Computed values

* Sn5AsP4 in Immm: DFT (r2SCAN) states at the Fermi level per eV per atom of its element (Sn 5s) 0.14, states at the Fermi level per eV per atom of its element (Sn 5p) 0.19, states at the Fermi level per eV per atom of its element (As 4s) 0.025, states at the Fermi level per eV per atom of its element (As 4p) 0.24, states at the Fermi level per eV per atom of its element (P 3p) 0.24
* ThNI (thorium nitride iodide) in P4/nmm: r²SCAN+rVV10 hole mass (in the ab plane) 0.89 m_e, hole mass (along c) 5.9 m_e